Simulation summary

Compound	Space group	Method	Absorption cross section per unit volume of a small sphere in water from 400 to 700 nm [μm²/μm³]	Absorption cross section per unit volume of a small sphere in water from 700 to 1350 nm [μm²/μm³]
monoclinic CuCa6N	C2/m	r2SCAN+rVV10	52	11
tetragonal AgMgSrGe2	I-4m2	r2SCAN meta-GGA	14	9.9
orthorhombic CrMo3	Cmmm	r2SCAN meta-GGA	8.7	2.9
orthorhombic CuRh2La2Ge3	Amm2	r2SCAN meta-GGA	16	6.4
orthorhombic Al2GaTi3	Cmmm	r2SCAN meta-GGA	16	7.0
monoclinic Al3Au2La2	C2/m	r2SCAN meta-GGA	19	4.9
tetragonal Fe2TiZr	P4/mmm	r2SCAN meta-GGA	13	6.4
Ni4BP	C2/c	r2SCAN meta-GGA	18	6.0
Pu5Ru3	I4/mcm	r2SCAN meta-GGA	11	3.2
monoclinic PdNiTi	C2/m	r2SCAN meta-GGA	8.2	5.3
hexagonal Pt6Ca2Si3	P-62m	r2SCAN meta-GGA	15	5.9
rhombohedral potassium hexafluoroplatinate(V) (KPtF6)	R-3	r2SCAN meta-GGA	9.9	0.13
cubic SnNi4Ca	F-43m	r2SCAN meta-GGA	21	4.5
Y4Rh3Ge	Pmm2	r2SCAN meta-GGA	16	4.4
PdSnSe	P213	r2SCAN meta-GGA	12	3.9
Sc5Pt6In	Immm	r2SCAN meta-GGA	29	4.4